First-principles data

DD-r2SCAN predicts that a Zn vacancy in zinc-blende ZnTe (overall spin moment 1 μB when the defect charge is -1, 0 μB when it is -2) has a mass-weighted lattice relaxation ΔQ between the -1 and -2 charge states of 3.03 amu^½ Å and a maximum atomic displacement between charge states -1 and -2 of 0.13 angstrom.

optB88-vdW//rev-vdW-DF2 gives Si3H8(ads) → SiH3SiH2SiH2(ads) + H(ads) on C54 TiSi2(111) (Si termination, CH3CH(CH3)O precoverage 4.4 nm⁻²) (periodic surface cell of 1.36 square nanometres) (remark: the same calculation in rev-vdW-DF2 missed its lab check on clean surfaces' barriers; the layer has a lower arrangement that the search missed; the saddle has no imaginary mode on a rigid slab; the surface itself rearranges; counts from the reactant's rearranged layer; the top may be too high, as its layer is in a higher form than the reactant's; the search may have missed a lower arrangement of the layer; the barrier may be too low, as DFT didn't follow the whole path) a transition-state level on the energy profile, with the gas-phase reactant as zero of 1.77 eV.

DD-PBE0 on HSE06 geometries predicts that P on Si's site next to a vacancy of Si in 3C-SiC (F-43m) (3C polytype, charge -1, spin 1, about Cs symmetry, nucleus: Si with 4 C at 1.82 to 1.91 Å, 3.67 Å from the atom with the most spin) (remark: the isotropic part lacks core polarization) has a ²⁹Si Fermi contact term of 11.6 MHz and a ²⁹Si anisotropic HFCC A_aniso (A∥ = A_iso + 2A_aniso) of 0.08 MHz.

r²SCAN gives the bound F–vacancy pair, with the vacancy on the Mo site, in MoN (No. 62) (F at Mo vacancy, 2 Mo and 3 N neighbours, host N displaced off lattice sites, vacancy formation included, F from HF releasing H2, elemental Mo reference) (remark: not checked against measurements; the defect's cell may have distorted, which slightly raises its energy) a solution energy E_sol excluding zero-point energy of 3.25 eV and a ZPE-corrected solution energy of 3.21 eV.

r²SCAN gives a Ga atom (bonded to 4 O; 3.34 Å from the defect) at interstitial H (charge -1; as a hydroxyl; nearest metals Ga at 2.4 Å, Ga at 2.5 Å, Ga at 2.7 Å, Ga at 3.3 Å and Ga at 3.3 Å) in amorphous Ga2O3 (remark: not checked against measurements; a learned potential made the glass; metals trap two of the electrons; includes a lasting rearrangement of the glass; without the cell's charged background, about 0.2 eV higher per unit of positive charge; with the core hole its sign may differ) an initial-state Ga 1s core-level shift (CLS) from the mean Ga binding energy in the defect-free film of -0.03 eV and a change in the atom's initial-state Ga 1s binding energy on introducing the defect of 0.01 eV.

PBE0-D3(BJ)//ωB97X-D3(BJ) gives the gas-phase dissociation NiH(dmamp) → Ni(dmamp) + H (dmamp: 1-dimethylamino-2-methyl-2-propoxo) (remark: not checked against measurements) a bond dissociation energy at 0 K of 2.80 eV.

PBEsol on HSE06 geometries predicts that a Hg substitutional on Mg in rock-salt MgO (charge -1, spin 1/2, about Oh symmetry, nucleus: Hg with 6 O at 2.36 Å, part of the defect and with the most spin) has a Voronoi atomic spin population ρ of 0.262 electrons.

HSE06 predicts that an Au substitutional on Sc in cubic Sc2O3 (No. 206) (24d Wyckoff site with 6 oxygen neighbors, average site–O distance 2.12 Å) has a q_min (lowest stable charge state) of -2 e.

r2SCAN+rVV10 predicts that the band of the bend of OH bonded to Ga and In (mixed with the Si-O stretch of OH bonded to Si; the lower in wavenumber of 2 such; one mode per cell) at the reacting site after the step O-SiH3* + H2O → O-SiH2(OH)* + H2 (earlier: SiH3(NiPr2) binds at O-H and loses NiPr2 as HNiPr2) on a-InGaZnO4 with 6.9 surface OH sites per nm² (slab model with a cell area of 1.2 nm²) (remark: one small patch, and a learned potential made the glass; the product may have lower forms) has a band composition (share of the assigned motion) of 27 %.

r²SCAN gives Ge on Pd's site in Pd2Si (P-62m) (the lowest of the inequivalent sites) a q_Bader(Ge) of 0.30 e, an atomic magnetic moment of germanium of 0 Bohr magnetons, a relaxation volume of 4.4 Å^3, a d_min(Ge-Pd) of 2.71 angstrom and a d_min(Ge-Si) of 2.73 angstrom.

HSE06 gives a Sn-vacancy complex in C (No. 227) (charge state -1, total spin 1/2, point group close to C2h) a summed spin population Σρ(C) of 1.00 electrons and a summed spin population Σρ(Sn) of 0.00 electrons.

rev-vdW-DF2//r2SCAN+rVV10 predicts that the reaction Mg* + Cl* + Htfac(g) → Mg(tfac)* + HCl(g) (tfac = trifluoroacetylacetonate) at a top Mg atom (originally bonded to 5 Cl) on (10-14) MgCl2 surface (in-plane supercell area: 1.56 nm2) (remark: not checked against measurements) has a reaction energy of ligand uptake of -0.06 eV.